First-principles data

Q: What does r²SCAN+rVV10 give for the reaction C4H7O* → C3H7* + CO* at a full inhibitor layer of butanoic acid (bound by nPrCOOH → C4H7O* + O* + ½ H2; 4.0 per nm²) on clean W(110) surface (1.48 nm² cell)?
A: The q_Bader of the reacting W atom at the transition state is 1.13 e.